DFT results

## gas-phase dissociation Sn(OH)(iPr-amd) → Sn(iPr-amd) + OH, iPr-amd: N,N'-diisopropylacetamidinato
B2GP-PLYP-D3(BJ)//ωB97X-D3(BJ) results
remark: not checked against measurements
energy required to break the bond at T = 0 K: 3.90 eV